Calculated properties

crystal, space group, system, method, remark, result
Ni4Si, No. 87, -, WC, -, density of states within about 0.2 eV of the Fermi level 1.113 states/eV per atom
ordered RbTe0.5Se0.5S2, No. 1, -, optB88-vdW, -, energy of mixing from RbSeS2 and RbTeS2 in the P1 structure -17.21 meV/atom
(11-20) ScSnO2 surface, No. 166, 4.8 Å film, MS1, -, density of states within about 0.2 eV of the Fermi level 0.158 states/eV per atom
Ti5Ge3N, No. 193, "neutral N antisite on the Ge site (N_Ge), 36-atom cell", r2SCAN meta-GGA, -, mean outward shift of the defect site's first shell of neighbours -0.063 Å; largest shift of a host atom 0.338 Å
NaLaTl2I6, No. 146, -, PET-OMat-S (machine-learned potential), -, bulk modulus 11 GPa
RhPd, P-3m1, "(10-11) surface, 9.1 Å film", HSE06 hybrid DFT, -, density of states within about 0.2 eV of the Fermi level 0.895 states/eV per atom
Ta2Nb2CrN5, No. 107, -, BEEF-vdW, not the ground state, density of states within about 0.2 eV of the Fermi level 0.426 states/eV per atom; spin polarisation near the Fermi level 6.95 %; largest spin moment on one atom 2.754 μB
Hf2Zr7, No. 189, -, PET-OMat-S (machine-learned potential), without LO-TO splitting, highest zone-center phonon 154 cm⁻¹